Calculated properties

Calculations on As3Y2Zr [#139] with r2SCAN meta-GGA yield a bare conduction-electron plasma energy Ep of 4.13 eV, a position of the lowest plasmon resonance of 17.01 eV, a solar-weighted absorptance of an optically thick sample of 59 %, a daylight transmittance of a 10 nm film of 40 %, a width of the hyperbolic region of 0.00 eV and an average interband contribution to Im(ε) in the 800–2500 nm range of 6.0.

With r2SCAN meta-GGA, we obtain for CeN2Sr [#166] a K/G of 1.95, a longitudinal sound velocity of 5.81 km s⁻¹, a transverse elastic wave velocity vt of 3.21 km s⁻¹, a Debye sound velocity vD of 3.57 km s⁻¹, a Debye temperature θD of 413 K and a κL,min of 1.0 W/m·K.

Calculations on Br6CrCs3 [#14] with r²SCAN+U+rVV10 yield a minimum Cr–Br interatomic distance of 2.52 Å and a minimum Cs–Br interatomic distance of 3.40 Å.

Calculations on AuCu3-type Sn3Yb with r2SCAN meta-GGA yield a n(Yb 5d) per atom summed over filled states of 2.2, an EF-referenced center of mass of the occupied Yb 5d partial DOS of -4.10 eV, a n(Yb 4f) per atom summed over filled states of 13.8, an EF-referenced center of mass of the occupied Yb 4f partial DOS of -0.62 eV, a n(Sn 5s) per atom summed over filled states of 1.4 and an EF-referenced center of mass of the occupied Sn 5s partial DOS of -7.05 eV.

Calculations on GdKS3Zn [#63] with r²SCAN+rVV10 yield a ΔHf of -1.7 eV per atom.

With r2SCAN meta-GGA, we obtain for MoPd6In [P4/mmm] a volume of 15 Å³/atom.

With r²SCAN+U, we obtain for N2NiO6 [#148] a d ln M/d ln V of -0.03 and an inverse volume compressibility of 50.8 GPa.

Calculations on AcAgPbS3 [#11] with r²SCAN+rVV10 yield an energy above hull (E_hull) of 66 meV per atom, an E_coh per atom of 4.51 eV per atom, a density ρ of 6.81 g cm⁻³ and a formation energy with SOC of -1.236 eV per atom.